DFT results

formula, system, functional, remark, energy from the valence band maximum to the vacuum level (average of both surfaces) [eV], electron affinity averaged over both surfaces [eV], calculated band gap Eg (counting any surface states) [eV]
"m-ZrO₂ (011) slab in vacuum (P21/c, 8 cation layers)", after adsorption of 2 H₂O per 38 Å² on each of the two surfaces, r²SCAN+rVV10, not checked against measurements; sensitive to the arrangement of H; the k-mesh can miss a band edge, 6.76, 2.48, 4.29